Calculations on Ru3Pt5Al8 [Pm-3m] with hybrid DFT (HSE06) (remark: doubtful: it includes the strain energy of another functional's geometry) yield an energy of mixing from RuAl and PtAl in the Pm-3m structure of -103.4 meV/atom.